DFT results

Q: What does r2SCAN+rVV10 give for a surface W atom (bonded to 10 W, and to C of the adsorbate; 0.1 Å above the adsorbate-free surface's top heavy atom; one of 3 alike) beside reacted AlMe2(OiPr) (split into C4H10AlO (on W) and CH3 (on W)) on pristine W(110) (coverage 0.88 per nm²) (remark: other products may be lower)?
A: The minimum bond distance r_min(W–W) is 2.71 angstrom, the max. W-W bond distance is 3.15 angstrom and the W–C bond length to the adsorbate is 2.45 angstrom.